## rhombohedral stannous sulfide (R-3m, #166)
r²SCAN+rVV10 results
share of Sn s in the valence edge: 32 %

## SnBr2 (Pnnm)
r²SCAN+rVV10 results
share of Sn s in the valence edge: 34 %